{"compound": "Mo2WAl", "space_group": "Imm2", "method": "r²SCAN+rVV10", "remark": "doubtful: it includes the strain energy of another functional's geometry", "ΔH_mix relative to Mo3Al (Immm) and W3Al (Immm) [meV per atom]": -4.888}